First-principles data

With r²SCAN, we obtain for a vacant O site with 2 additional H near the a-SiO2/a-InGaZnO4 interface (model #2) (3.2 Å into the amorphous InGaZnO4 from interface 1) (remark: one site in one model; a nearby site is lower; a lower state of another sort isn't counted; a lower structure may be missing; the passivant doesn't stay bonded at the defect; the defect moves or rebonds away from this site; an unsure charge correction; its depth differs with its charge; not checked against measurements) an EB (bound if positive) relative to 2 separate interstitial H atoms at 5.0 Å in a-InGaZnO4, for EF = E_VBM(a-InGaZnO4) of 1.32 eV.